With r2SCAN with HSE06 band edges, we obtain for Ta on Hf's site in monoclinic HfO2 (P21/c) an emission linewidth at 300 K for hole capture by the 0 charge state of 0.63 eV.
Calculations on neutral v<sub>Cu</sub> in rhombohedral TaCu<sub>3</sub>Se<sub>3</sub>S (R3m, no. 160) (copper chemical potential at its upper limit) with r²SCAN yield a formation energy before relaxation of 1.10 eV.